Crystal	Space group	Method	Remark	Bulk modulus K [GPa]
Li9BiSb2	Immm	DFT-LDA	-	36
YTlSTe	R3m	PET-MAD-S 1.6 (machine-learned potential)	-	30
SrAgAsO4	Cmcm	Hartree-Fock	-	72
RbCsCd2As2	P-3m1	HSE06 hybrid DFT	-	27
ordered Zr0.5Ti1.5CS	P3m1	DFT (PBEsol)	-	190
ordered KNaS0.5Se0.5	P4mm	DFT (PBEsol)	-	24
LaAg5	F-43m	MACE-MPA-0 (machine-learned potential)	-	70
AuSiAs	R3m	PET-OMAD-S (machine-learned potential)	-	69
As3PS6	Pm	rVV10	-	28
Ni4Au	C2/m	DFT (PBEsol)	doubtful: it relaxed to a cell whose proportions differ from the given one's by over 8%	206
ordered Na2SnSe1.5S0.5Te	P1	DFT (PBEsol)	-	19
NaAg3ZrSe4	P-43m	HSE06 hybrid DFT	-	29